Calculated properties

| formula | space group | system | method | volume that one added He atom takes up [Å³] | change of the cell's net moment with one He atom added [μB] |
|---|---|---|---|---|---|
| Co6Al19 | #12 | He_i center | r²SCAN | 5.5 | 0.00 |